Computed values

## Ga₂In₂PAs₃ (#35), P1 order with 67% unlike pairs
DFT-LDA results
remark: doubtful: it includes the strain energy of another functional's geometry
relative energy E_rel (reference: Cmm2 ordering): -0.088 meV/atom

## Ga₃InP₂Sb₂ (#119)
GGA-PBEsol results
relative energy E_rel (reference: Cmm2 ordering): 12.76 meV/atom